GAM run on orthorhombic Fe6Cr2MoMn3 [Immm] (remark: doubtful: it includes the strain energy of another functional's geometry) finished: energy of mixing from Fe2CrMn and Fe2MoMn in the Fm-3m structure = 2.687 meV/atom